Simulation summary

| compound | symmetry | system | method | remark | mean electron mass [m_e] |
|---|---|---|---|---|---|
| TiZrHfSiO<sub>8</sub> | I-4m2 | - | DFT-PBE | - | 1.78 |
| Ga<sub>3</sub>Al<sub>3</sub>P<sub>2</sub>As<sub>3</sub>Sb | Cm | - | DFT (LDA) | - | 0.17 |
| AlCl3 | C2/m | sheet, 4 layers | r2SCAN+D3(BJ) | - | 1.09 |
| NiTiCl6 | R3 | sheet, 2 layers | DFT (LDA) | doubtful | 2.67 |
| Sn2PtS3Se3 | Cm | sheet, 2 layers | r2SCAN+rVV10 | doubtful | 1.80 |
| alpha-molybdenum(VI) oxide | - | 2D sheet, thickness 1 layer | vdW-DF-cx | - | 0.59 |
| Hf<sub>2</sub>SSe<sub>3</sub> | Pm | 2D sheet, thickness 1 layer | rev-vdW-DF2 | - | 0.33 |
| Zr<sub>3</sub>Hf<sub>2</sub>S<sub>10</sub> | C2/m | 2D sheet, thickness of 2 layers | PBE+D3(BJ) | doubtful: differences from other cells or methods may come from unequal k-meshes, smearings or other settings | 0.49 |
| PbCdSe2 | Pmn21 | - | DFT-PBE | doubtful | 0.25 |
| PbCaTe<sub>2</sub> | R-3m | - | DFT-PBE | - | 0.19 |
| spinel magnesium indium oxide | Fd-3m | - | DFT-PBEsol | - | 0.24 |
| In3GaSe3S | Pm | - | r2SCAN+D3(BJ) | - | 0.14 |
| NbTaY<sub>2</sub>O<sub>8</sub> | C2 | - | DFT (r2SCAN) | - | 3.10 |
| GeSb<sub>2</sub>SeTe<sub>3</sub> | R3m | - | LAK | doubtful: the gap is so narrow that the bands may be inverted | 0.26 |
| ZnSc2O4 | Fd-3m | - | DFT-PBEsol | - | 0.41 |
| TiZrSrBaO<sub>6</sub> | Pmmm | - | rSCAN | - | 0.64 |
| AlAsO4 | I-4 | - | DFT-PBEsol | - | 0.58 |
| Cd<sub>2</sub>MgSeTe<sub>2</sub> | P3m1 | - | DFT-PBE | - | 0.10 |
| Bi2Sb2SeTe5 | Pm | sheet, 1 layer | PBE+D3(BJ) | - | 0.10 |
| Ga<sub>2</sub>AlInO<sub>6</sub> | R3 | - | DFT-PBEsol | - | 0.24 |
| Li2TeO4 | Cmcm | - | DFT (r2SCAN) | - | 0.57 |
| Sc<sub>3</sub>B<sub>2</sub>Al<sub>3</sub>N<sub>8</sub> | Pm | - | DFT (r2SCAN) | - | 0.43 |
| HgCdCs<sub>2</sub>F<sub>6</sub> | Fm-3m | - | DFT (r2SCAN) | - | 0.43 |
| MoW<sub>3</sub>S<sub>6</sub>Se<sub>2</sub> | Cm | - | DFT (LDA) | - | 0.56 |
| Sn<sub>3</sub>S<sub>5</sub>Se | R3 | - | PBE+D3(BJ) | - | 0.37 |
| ZrCl4 | P2/c | - | r2SCAN+D3(BJ) | doubtful | 3.14 |
| Mo<sub>2</sub>S<sub>2</sub>SeTe | Cm | 2D sheet, thickness of 2 layers | DFT (LDA) | doubtful | 1.11 |
| GaAl<sub>3</sub>Cd<sub>2</sub>S<sub>8</sub> | C2 | - | DFT-PBEsol | - | 0.25 |
| Ag<sub>2</sub>Na<sub>3</sub>Cl<sub>5</sub> | R-3m | - | DFT-PBE | - | 0.39 |
| Zn<sub>2</sub>Cd<sub>2</sub>Se<sub>3</sub>Te | Cm | - | DFT-PBEsol | doubtful: the gap is so narrow that the bands may be inverted | 0.06 |
| Li4Cd2SiGeO8 | C2 | - | DFT (LDA) | - | 0.44 |
| CsRbPdCl6 | F-43m | - | DFT-PBEsol | - | 0.77 |